First-principles data

A substitutional carbon impurity at the nitrogen site (C<sub>N</sub>) (next to 1 Al and 3 Ga) in InGa<sub>3</sub>Al<sub>2</sub>N<sub>6</sub> (indium gallium aluminum nitride) (P31m) (1 out of 18) was studied in HSE06 hybrid DFT (remark: doubtful: it includes the strain energy of another functional's geometry), where its substitution energy E<sub>sub</sub> equals 4.44 eV.
Within rVV10, a substitutional bromine impurity at the selenium site (Br<sub>Se</sub>) (next to 3 Ta) in ZrTaSe<sub>4</sub> (zirconium tantalum selenide) (P-3m1) (1 out of 16) is found to have a substitution energy E<sub>sub</sub> of -0.75 eV.
A substitutional rhenium impurity at the niobium site (Re<sub>Nb</sub>) in wolframite-type indium niobate (1 out of 4) was studied in BLYP (remark: doubtful: it includes the strain energy of another functional's geometry), where its substitution energy E<sub>sub</sub> equals 4.83 eV.
Within DFT (PBEsol), a substitutional silver impurity at the rhodium site (Ag<sub>Rh</sub>) (site 2 of 5) in intermetallic MoFeRh<sub>14</sub> (P4/mmm) (1 out of 28) is found to have a substitution energy E<sub>sub</sub> of 0.42 eV.